DFT results

* a-Al2SiO5, reaction Si-O + NH3 → Si-NH2 + H-O of one molecule with one Si-O bond, at one 1.66 Å bond picked as typical, with the attacked Si bonded to 4 O, and the leaving O to 1 Si and 2 Al at angles of 106° and 116° to the bond: r2SCAN+rVV10 (remark: barely checked against measurements; a learned potential made the glass; other bonds change too; probably about 0.2 eV too low, to judge by coupled cluster on molecules; the search is unsure in glasses with a metal; the attacked bond doesn't fully break) transition-state energy relative to the gas-phase molecule and pristine glass 2.02 eV
* OH-terminated amorphous SiO2 (4.1 OH nm⁻²), reaction [CHO2]* + Ru(tmm)(CO)3 → [CHO2]Ru(tmm)(CO)2* + CO (Ru(tmm)(CO)3 = tricarbonyl(trimethylenemethane)ruthenium) at a full inhibitor layer of HCOOH (bound by HCOOH + OH* → CHO2* + H2O; 4.1 per nm²), less one molecule per cell,, 1.45 nm² cell: ωB97M-V//r2SCAN+rVV10 (remark: not checked against measurements; an unconfirmed saddle; one patch of a glass that a learned potential made; the slab has a lower form) ETS − E(separated reactants) 1.02 eV, ETS − EIS, with the adsorbed state as initial state (IS) 1.65 eV